DFT results

With optB88-vdW, we obtain for LaCuGa3 (I4mm) a D(E) averaged from about 0.4 eV below to about 0.4 eV above EF of 0.330 states/eV per atom. With PBE, we obtain for Si8C7Ge (Pm) a D(E) averaged from about 0.4 eV below to about 0.4 eV above EF of 0.079 states/eV per atom.